Calculated properties

A C atom (in C2H7OSi; bonded to 3 H and Si; one of 2 alike) of the adsorbed product of the step O-SiMe2(NMe2)* + H2O → O-SiMe2(OH)* + HNMe2 (earlier: SiMe2(NMe2)2 binds at O-H and loses NMe2 as HNMe2) on amorphous SiO2 with a surface OH density of 4.1 nm⁻² (θ = 0.69 nm⁻²) was studied in HSE06 ΔSCF on r2SCAN+rVV10 geometries (remark: not checked against measurements; one small patch, and a learned potential made the glass; the surface is metastable, as it has a lower form; the product may have lower forms), where its core-level C 1s binding-energy shift (relative to C bonded to 3 H and Si in gaseous SiMe2(NMe2)2) equals 0.38 eV.